Computed values

r2SCAN+rVV10 run on galena (PbS) in Fm-3m, Bi on S's site finished: distance from the Bi atom to its nearest neighbour, Pb (charge -1) = 3.05 Å, displacement of the Bi atom from the lattice site (charge -1) = 0.01 Å